[RPBE] monoclinic Zn24Ir24B (No. 6), slab: large (remark: −0.79 eV on another face): RPBE adsorption energy of Cl relative to that of OH = -1.01 eV